First-principles data

## amorphous InGaZnO_x (In/Ga/Zn molar ratio 3/1/2), O atom (bonded to 2 In and 2 Ga at 1.88 to 2.58 Å), defect-free, melt-quenched sample 7
LAK on r2SCAN geometries results
remark: such values missed their lab check; a learned potential made the glass
quadrupole coupling C_Q of ¹⁷O: 3.47 MHz

## amorphous indium gallium oxide with an atomic In:Ga ratio of 1:5, O atom (bonded to 2 In and 1 Ga; 3.69 Å from the defect) at an O vacancy (charge +2; the missing O was bonded to 1 In and 3 Ga; nearest metals In at 2.0 Å, Ga at 2.2 Å, Ga at 2.4 Å, Ga at 2.8 Å and Ga at 3.3 Å)
HSE06 on r2SCAN geometries results
remark: such values missed their lab check; a learned potential made the glass; includes a lasting rearrangement of the glass
quadrupole coupling C_Q of ¹⁷O: 4.26 MHz

## amorphous In-Ga-Zn oxide (In:Ga:Zn = 4:1:1), O atom (bonded to 2 In, 1 Ga and 1 Zn at 1.91 to 2.15 Å), defect-free, quenched sample 2
r2SCAN with semicore states results
remark: such values missed their lab check; a learned potential made the glass
quadrupole coupling C_Q of ¹⁷O: 3.15 MHz

## amorphous indium zinc oxide with an atomic In:Zn ratio of 1:3, O atom (bonded to 1 In and 3 Zn; 2.87 Å from the defect) at an O vacancy (charge 0; the missing O was bonded to 1 In and 3 Zn; nearest metals In at 1.7 Å, Zn at 1.8 Å, Zn at 1.9 Å, Zn at 2.3 Å and Zn at 3.4 Å)
HSE06 on r2SCAN geometries results
remark: such values missed their lab check; a learned potential made the glass
quadrupole coupling C_Q of ¹⁷O: -2.28 MHz

## a-InGaZnO4 (low density, 5.24 g/cc), O atom (bonded to 1 In and 2 Ga; 3.76 Å from the defect) at interstitial H (charge -1; as a hydroxyl; nearest metals Zn at 2.4 Å, Zn at 2.4 Å, Ga at 2.6 Å, In at 2.9 Å and In at 3.5 Å)
DFT-r2SCAN results
remark: such values missed their lab check; a learned potential made the glass; it may ionize in a larger cell; metals trap two of the electrons, and in HSE06 such forms are almost never as stable as charge +1
quadrupole coupling C_Q of ¹⁷O: 4.96 MHz
field-gradient asymmetry η: 0.61

## amorphous gallium zinc oxide with an atomic Ga:Zn ratio of 1:2, O atom (bonded to 1 Ga and 3 Zn; 3.47 Å from the defect) at interstitial H (charge -1; as a hydroxyl; nearest metals Ga at 2.4 Å, Zn at 2.5 Å, Zn at 2.5 Å, Zn at 2.6 Å and Zn at 3.0 Å)
LAK on r2SCAN geometries results
remark: such values missed their lab check; a learned potential made the glass; it may ionize in a larger cell; metals trap two of the electrons, and in HSE06 such forms are almost never as stable as charge +1
quadrupole coupling C_Q of ¹⁷O: -2.51 MHz

## amorphous In-Ga-Zn oxide (In:Ga:Zn = 2:1:2), O atom (bonded to 4 In; 3.43 Å from the defect) at an O vacancy holding two H (charge 0; as two H on metals; the missing O was bonded to 2 In, 1 Ga and 1 Zn; nearest metals Zn at 1.9 Å, In at 2.2 Å, Ga at 2.3 Å, In at 2.6 Å and Zn at 3.1 Å)
LAK on r2SCAN geometries results
remark: such values missed their lab check; a learned potential made the glass; includes a lasting rearrangement of the glass
quadrupole coupling C_Q of ¹⁷O: -0.78 MHz

## amorphous In-Ga-Zn oxide (In:Ga:Zn = 4:2:3), O atom (bonded to 2 Ga and 1 Zn; to 2 Ga and 2 Zn without the defect; 1.96 Å from the defect) at interstitial H (charge +1; as a hydroxyl; nearest metals Ga at 2.4 Å, Zn at 2.5 Å, In at 2.5 Å, Zn at 2.7 Å and In at 2.7 Å)
DFT-r2SCAN results
remark: such values missed their lab check; a learned potential made the glass
quadrupole coupling C_Q of ¹⁷O: 3.76 MHz
field-gradient asymmetry η: 0.79

## amorphous indium gallium oxide with an atomic In:Ga ratio of 1:1, O atom (bonded to 2 In and 1 Ga at 1.85 to 2.22 Å), defect-free, melt-quenched sample 2
HSE06 on r2SCAN geometries results
remark: such values missed their lab check; a learned potential made the glass; the sign means little, as η is near 1
quadrupole coupling C_Q of ¹⁷O: 2.93 MHz

## amorphous InGaZnO_x (In/Ga/Zn molar ratio 3/1/1), O atom (bonded to 3 In; 3.34 Å from the defect) at an O vacancy holding two H (charge 0; as two H on metals; the missing O was bonded to 2 In and 2 Zn; nearest metals Zn at 1.9 Å, In at 2.2 Å, Zn at 2.5 Å, In at 2.5 Å and Zn at 3.0 Å)
HSE06 on r2SCAN geometries results
remark: such values missed their lab check; a learned potential made the glass
quadrupole coupling C_Q of ¹⁷O: 6.39 MHz

## amorphous InGaZnO_x (In/Ga/Zn molar ratio 2/3/1), O atom (bonded to 3 Ga; 3.60 Å from the defect) at interstitial H (charge -1; as a hydroxyl; nearest metals Ga at 2.4 Å, In at 2.6 Å, Ga at 2.6 Å, In at 3.0 Å and Zn at 3.1 Å)
DFT-r2SCAN results
remark: such values missed their lab check; a learned potential made the glass; metals trap two of the electrons, and in HSE06 such forms are almost never as stable as charge +1
quadrupole coupling C_Q of ¹⁷O: 5.83 MHz
field-gradient asymmetry η: 0.22

## amorphous InGaZnO_x (In/Ga/Zn molar ratio 1/3/2), O atom (bonded to 1 In, 2 Ga and 1 Zn; 3.11 Å from the defect) at interstitial H (charge -1; as a hydroxyl; nearest metals Ga at 2.3 Å, Zn at 2.6 Å, Ga at 2.7 Å, Zn at 2.9 Å and Zn at 3.3 Å)
DFT-r2SCAN results
remark: such values missed their lab check; a learned potential made the glass; metals trap two of the electrons, and in HSE06 such forms are almost never as stable as charge +1
quadrupole coupling C_Q of ¹⁷O: 2.67 MHz
field-gradient asymmetry η: 0.78

## amorphous InGaZnO_x (In/Ga/Zn molar ratio 2/2/1), O atom (bonded to 1 In and 2 Ga; 2.80 Å from the defect) at interstitial H (charge +1; as a hydroxyl; nearest metals Ga at 2.5 Å, Ga at 2.5 Å, In at 2.6 Å, Ga at 2.7 Å and In at 3.1 Å)
DFT-r2SCAN results
remark: such values missed their lab check; a learned potential made the glass
quadrupole coupling C_Q of ¹⁷O: 5.07 MHz
field-gradient asymmetry η: 0.53

## amorphous In-Zn oxide (In:Zn = 1:1), O atom (bonded to 4 In at 2.09 to 2.45 Å), defect-free, quenched sample 3
HSE06 on r2SCAN geometries results
remark: such values missed their lab check; a learned potential made the glass
quadrupole coupling C_Q of ¹⁷O: -2.26 MHz

## amorphous In-Ga oxide (In:Ga = 3:1), O atom (bonded to 3 In; 3.44 Å from the defect) at interstitial H (charge +1; as a hydroxyl; nearest metals In at 2.6 Å, In at 2.7 Å, In at 2.8 Å, In at 2.9 Å and In at 3.0 Å)
HSE06 on r2SCAN geometries results
remark: such values missed their lab check; a learned potential made the glass; includes a lasting rearrangement of the glass
quadrupole coupling C_Q of ¹⁷O: 3.96 MHz

## amorphous In-Ga-Zn oxide (In:Ga:Zn = 1:1:2), O atom (bonded to 1 In and 2 Zn; 2.82 Å from the defect) at an O vacancy holding one H (charge -1; as H on metal; the missing O was bonded to 1 In, 1 Ga and 2 Zn; nearest metals In at 1.7 Å, In at 2.1 Å, Zn at 2.2 Å, Ga at 2.7 Å and Zn at 3.2 Å)
HSE06 on r2SCAN geometries results
remark: such values missed their lab check; a learned potential made the glass; metals trap two of the electrons, and in HSE06 such forms are almost never as stable as charge +1; includes a lasting rearrangement of the glass
quadrupole coupling C_Q of ¹⁷O: 4.33 MHz

## amorphous InGaZnO_x (In/Ga/Zn molar ratio 2/1/1), O atom (bonded to 3 In and 1 Zn at 1.96 to 2.32 Å), defect-free, melt-quenched sample 6
r2SCAN with semicore states results
remark: such values missed their lab check; a learned potential made the glass
quadrupole coupling C_Q of ¹⁷O: 2.29 MHz

## amorphous gallium zinc oxide with an atomic Ga:Zn ratio of 1:5, O atom (bonded to 1 Ga and 2 Zn at 1.83 to 1.94 Å), defect-free, melt-quenched sample 2
DFT-r2SCAN results
remark: such values missed their lab check; a learned potential made the glass
quadrupole coupling C_Q of ¹⁷O: 4.85 MHz
field-gradient asymmetry η: 0.41

## amorphous In-Ga-Zn oxide (In:Ga:Zn = 1:2:1), O atom (bonded to 1 In, 1 Ga and 1 Zn; 3.88 Å from the defect) at interstitial H (charge +1; as a hydroxyl; nearest metals Ga at 2.4 Å, In at 2.6 Å, In at 2.7 Å, In at 2.9 Å and In at 3.0 Å)
DFT-r2SCAN results
remark: such values missed their lab check; a learned potential made the glass
quadrupole coupling C_Q of ¹⁷O: 5.07 MHz
field-gradient asymmetry η: 0.27

## amorphous indium gallium oxide with an atomic In:Ga ratio of 1:2, O atom (bonded to 3 Ga; 2.81 Å from the defect) at an O vacancy holding two H (charge 0; as two H on metals; the missing O was bonded to 1 In and 2 Ga; nearest metals Ga at 1.9 Å, In at 2.4 Å, In at 3.1 Å, Ga at 3.3 Å and Ga at 3.4 Å)
LAK on r2SCAN geometries results
remark: such values missed their lab check; a learned potential made the glass; includes a lasting rearrangement of the glass
quadrupole coupling C_Q of ¹⁷O: 5.83 MHz

## amorphous InGaZnO_x (In/Ga/Zn molar ratio 5/1/6), O atom (bonded to 2 In and 1 Zn at 1.93 to 2.13 Å), defect-free, melt-quenched sample 4
LAK on r2SCAN geometries results
remark: such values missed their lab check; a learned potential made the glass
quadrupole coupling C_Q of ¹⁷O: 4.07 MHz

## amorphous InGaZnO_x (In/Ga/Zn molar ratio 1/1/4), O atom (bonded to 1 Ga and 3 Zn; 3.63 Å from the defect) at interstitial H (charge +1; as a hydroxyl; nearest metals Zn at 2.5 Å, Zn at 2.5 Å, Zn at 2.6 Å, Zn at 2.7 Å and Ga at 3.2 Å)
HSE06 on r2SCAN geometries results
remark: such values missed their lab check; a learned potential made the glass
quadrupole coupling C_Q of ¹⁷O: 2.03 MHz

## amorphous-phase Ga2O3, O atom (bonded to 3 Ga; 3.16 Å from the defect) at interstitial H (charge -1; as H on metal; nearest metals Ga at 1.5 Å, Ga at 2.7 Å, Ga at 2.9 Å, Ga at 3.1 Å and Ga at 3.4 Å)
DFT-r2SCAN results
remark: such values missed their lab check; a learned potential made the glass; usually not the lowest form at this charge
quadrupole coupling C_Q of ¹⁷O: 6.24 MHz
field-gradient asymmetry η: 0.37

## amorphous InGaZnO_x (In/Ga/Zn molar ratio 1/3/6), O atom (bonded to 2 In and 2 Zn; 2.84 Å from the defect) at an O vacancy holding one H (charge +1; as H on metal; the missing O was bonded to 1 In and 2 Zn; nearest metals Zn at 1.9 Å, In at 2.1 Å, Zn at 2.4 Å, Zn at 3.0 Å and Zn at 3.0 Å)
DFT-r2SCAN results
remark: such values missed their lab check; a learned potential made the glass
quadrupole coupling C_Q of ¹⁷O: -3.05 MHz
field-gradient asymmetry η: 0.64